Calculated properties

Q: What does HSE06 ΔSCF on r2SCAN geometries give for the complex formed by a S-for-O substitution and a Sr-for-Hf substitution in monoclinic HfO₂ [P2₁/c] (charge +2, on the O site with 3 Hf at 2.04 to 2.14 Å, atom: Sr with 7 O at 2.22 to 2.82 Å and 1 S at 3.00 Å, part of the defect) (remark: such values missed their lab check, which had only other elements)?
A: The Sr 3d binding energy minus that of strontium substituting for hafnium in charge state -2 is 2.57 eV.

Task: estimate the r2SCAN+rVV10 result for the band of the rock of CH3 bonded to Ga (mixed with the bend of SiH bonded to three Si; the 3rd highest in wavenumber of 3 such; one mode per cell) at the reacting site after the step Ga(CH3)3(g) → Ga(CH3)2* + CH3* (at two bonded surface atoms (bare Si and bare Si)) on otherwise H-covered Si(110) (1.3 nm² cell) (remark: the product may have lower forms).
Answer: contribution of the assigned motion to the band 55 %

Task: estimate the G0W0@ωB97X-D3(BJ)//ωB97X-D3(BJ) result for gaseous Al(CF3)3 (name: tris(trifluoromethyl)aluminium).
Answer: IE of occupied level 1, numbered from the top with degenerate levels merged 12.4 eV

Q: What does LDA give for rutile TiO₂ codoped with 1 In_Ti and 1 Sb_Ti per 16 f.u. (lowest-total-energy arrangement found, relaxed lattice and positions, Fmm2, b ≥ a in ideal rutile axes, uniform single domain at 0 K, cell held fixed) (remark: the same calculation in r2SCAN+rVV10 missed its lab check; the rutile cell can't hold a distortion that may lower it; a very soft mode makes the permittivity uncertain along one axis; functionals disagree over twofold along one direction; functionals disagree on whether it's polar; the cell is polar, so this may be a frozen ferroelectric's response; undoped rutile TiO2 comes out much too soft)?
A: The smallest principal component of the static permittivity tensor is 402, the middle principal value of the diagonalised static permittivity tensor is 740 and the maximum static dielectric eigenvalue ε_max is 1230.

Q: What does r2SCAN on r2SCAN+rVV10 geometries give for a Mo atom (bonded to 6 F, and to N of the surface) of intact adsorbed MoF6 on bare GaN(10-10) (coverage 1.01 per nm²)?
A: The ground-state QTAIM charge of Mo is 2.92 e.

Task: estimate the harmonic transition-state theory on optB88-vdW//rev-vdW-DF2 result for the reaction Ni(iPr-amd)* → Ni* + iPr-amd* on Al-terminated Ni2Al3(10-11) (iPr-amd: N,N'-diisopropylacetamidinate) (remark: the same calculation in rev-vdW-DF2 missed its lab check on barriers).
Answer: lg(k_fwd/s⁻¹) at 200 °C 2.6, lg(k_fwd/s⁻¹) at 300 °C 4.4, lg(k_fwd/s⁻¹) at 400 °C 5.7 and base-10 logarithm of the per-site reverse rate constant in s⁻¹ at 300 °C and unit coverages 2.7

Task: estimate the optB88-vdW on rev-vdW-DF2 geometries result for an ordered monolayer of the thiol C11H25NS (R-SH → RS* + ½ H2, R = 11-aminoundecyl) on clean rhodium (111) surface (remark: not checked against measurements; a small difference, which magnifies errors).
Answer: reaction energy per additional molecule as coverage goes from 4.02 to 4.60 nm⁻² (negative if favourable) -2.2 eV and reaction energy per additional molecule as coverage goes from 4.60 to 5.36 nm⁻² (negative if favourable) -2.7 eV

Task: estimate the r2SCAN+rVV10//rev-vdW-DF2 result for the formation of SiH₃SiH₂* and SiH₃* from Si₃H₈* on the Co/Si-terminated (100) facet of CoSi already carrying 13.7 Si adatoms per nm² (cell cross-section 1.17 nm^2) (remark: the same calculation in rev-vdW-DF2 missed its lab check on clean surfaces' barriers; the slab's lower magnetic state isn't used).
Answer: energy barrier for the surface reaction from the adsorbed initial state 0.95 eV, E_TS − E(separately adsorbed products) 2.23 eV and E_a,app (from the gas-phase reactant) 0.40 eV

Q: What does r²SCAN give for the complex formed by a C-for-As substitution and a Sn-for-Ga substitution in cubic GaAs (ground-state structure at each charge state q)?
A: The relaxation volume in charge state 0 is -16.2 Å3, the slope of the defect formation energy versus biaxial strain in the (001) plane (tensile positive) for charge state 0 is 84 meV/%, the strain derivative of the defect formation energy for uniaxial stress along [110] (tensile strain positive), charge state 0, minimum over defect orientations is 38 meV/% and the highest slope of formation energy vs. tensile strain among defect orientations, uniaxial stress along [110], charge 0 is 44 meV/%.

Q: What does G0W0@ωB97X-D3(BJ)//ωB97X-D3(BJ) give for gaseous Mo(NtBu)(NMe2) (name: (tert-butylimido)(dimethylamido)molybdenum) (remark: not checked against measurements)?
A: The IE of occupied level 25, numbered from the top with degenerate levels merged is 22.6 eV, the IE of occupied level 26, numbered from the top with degenerate levels merged is 22.8 eV, the IE of occupied level 27, numbered from the top with degenerate levels merged is 26.3 eV and the IE of occupied level 28, numbered from the top with degenerate levels merged is 27.2 eV.

Q: What does rev-vdW-DF2//r2SCAN+rVV10 give for the reaction Sc* + 3 F* + 2 PEt3(g) → Sc vacancy + ScF3(PEt3)2(g) at a top Sc atom (originally bonded to 5 F) on ScF₃(100), fivefold site (1.62 nm^2 surface supercell) (remark: not checked against measurements; includes a rearrangement of the surface; the vacancy's form may be peculiar to r2SCAN+rVV10)?
A: The ΔE_overall per atom removed is 2.88 eV.

Q: What does r2SCAN on r2SCAN+rVV10 geometries give for intact adsorbed GeCl4 on clean NiSi(010) (Pnma setting, b the shortest axis) (adsorbate coverage of 0.89 per nm²) (remark: the thin slab distorts; the surface is metastable, as it has a lower form; partly dissociated, with a bond stretched by over 18%; at best metastable, as a reacted form is lower)?
A: The work function of the adsorbate-covered surface is 5.26 eV.

Task: estimate the RPBE on r2SCAN geometries result for an extra Sn atom in amorphous W36Si14N50 (relaxed from the largest voids, mean over sites) (remark: not checked against measurements; a learned potential made the glass; an estimate, as the glass settled further at some sites).
Answer: E_sol (ref. bulk Sn) 1.28 eV

Task: estimate the B2GP-PLYP-D3(BJ)//ωB97X-D3(BJ) result for gaseous Ni(vtms)(CO)3 (name: tricarbonyl(vinyltrimethylsilane)nickel) (remark: not checked against measurements; the double hybrid and the other functionals disagree; spin-contaminated).
Answer: adiabatic EA with rearrangement of the anion -0.60 eV and vertical detachment energy (VDE) of the structurally rearranged anion 0.46 eV

Q: What does RPBE//rev-vdW-DF2 give for Si₂H₆ adsorbed on Mo(321) with an F precoverage of 10.8 nm⁻² (cell cross-section 1.11 nm^2) (remark: the same calculation in rev-vdW-DF2 missed its lab check on clean surfaces; an adsorbate has partly split; an adsorbed state may be short-lived; it may split as it lands)?
A: The adsorption energy E_ads (negative = bound) is 0.33 eV and the ΔΔE_ads vs. clean surface (positive = weaker binding) is 2.20 eV.

Q: What does HSE06 give for a near-interface V_Si in the pseudomorphic Si/Si₀.₇₅Ge₀.₂₅(001) heterostructure (distance from interface 1 into Si₀.₇₅Ge₀.₂₅ = 2.1 Å, 4 bonds to Si) (remark: one site in one model)?
A: The net spin magnetic moment in charge state 0 is 0.00 μB and the shortest Si···Si separation across the vacancy, charge state 0 is 2.95 angstrom.

Q: What does PBEsol give for interstitial Ta diffusion in tetragonal HfSiO₄ [I4₁/amd] (path: the lowest for long-range travel along one line, charge +2) (remark: a rival form or path lies close; not checked against measurements)?
A: The migration volume (positive if pressure raises the barrier) is 1.2 Å3.

Q: What does HSE06 give for N on O's site next to N on O's site in monoclinic ZrO2 [P21/c] (in its lowest form at each charge) (remark: the spin is unsure; its two charges lie on unlike sites or axes; not checked against measurements)?
A: The (3+/2+) charge transition level above the VBM is 2.31 eV, the pressure coefficient of the (+3/+2) transition level relative to the valence band maximum is -6 meV/GPa and the ∂(E_CBM − ε(+3/+2))/∂P is 2 meV/GPa.

Task: estimate the RPBE on r2SCAN geometries result for Au on Ti's site in Ti2AlN [P63/mmc] (remark: not checked against measurements).
Answer: dissolution energy of Au with elemental bulk Au and Ti as reference states 2.62 eV

Q: What does ωB97X-D3(BJ) give for an intermediate in the gas-phase ligand-exchange reaction HfH₂(CH₃O)₂ + BH₃ → HfH₃(CH₃O) + BH₂OCH₃ (spin singlet, original and newly formed bonds coexisting)?
A: The separation of the boron and oxygen atoms between which the reaction forms a bond is 1.51 angstrom and the B–O Mayer BO (bond made in the reaction) is 0.79.

Task: estimate the HSE06 result for a Cu-for-Y substitution in cubic Y₂O₃ [Ia-3] (6-fold O-coordinated Y site, mean distance 2.28 Å, total magnetic moment 1 μB for q = +1 and 2 μB for q = 0, metastable configuration for q = 0) (remark: such values missed their lab check).
Answer: emission linewidth at 0 K for electron capture by the +1 charge state 0.59 eV

Task: estimate the r²SCAN result for the complex formed by a Mg-for-Si substitution and a missing O atom in alpha-quartz SiO₂ (spin magnetic moments of 0 and 1 μB in charge states 0 and -1, respectively, metastable in charge state 0) (remark: it has rearranged away from the named sites; one vibration describes it poorly; such values missed their lab check).
Answer: Huang–Rhys factor in charge state 0, starting from the geometry of charge state -1 74, effective phonon energy ħΩ in charge state 0, along the 0/-1 configuration coordinate 25 meV, Huang–Rhys factor in charge state -1, starting from the geometry of charge state 0 77, effective phonon energy ħΩ in charge state -1, along the 0/-1 configuration coordinate 34 meV and emission linewidth at 0 K for hole capture by the -1 charge state 0.59 eV

Task: estimate the r²SCAN result for the 12 O atoms (those within 4 Å of the defect) at an O vacancy (charge 0; the missing O was bonded to 3 Ga; nearest metals Ga at 1.5 Å, Ga at 1.6 Å, Ga at 2.3 Å, Ga at 3.4 Å and Ga at 3.4 Å) in amorphous Ga-Zn-O with Ga:Zn = 5:1 (remark: not checked against measurements; a learned potential made the glass).
Answer: average initial-state O 1s BE shift vs. the same atoms in the defect-free cell 0.03 eV

Q: What does optB86b-vdW on r2SCAN geometries give for In diffusing by the vacancy mechanism in cubic AlRu [Pm-3m] (substitutional on the Al site, paired with V_Al) (remark: the same calculation in r2SCAN missed its lab check; a structure wasn't relaxed in its final electronic state; an upper bound; the vacancy wasn't relaxed in its final electronic state)?
A: The activation energy of diffusion at a fixed vacancy concentration is 2.82 eV.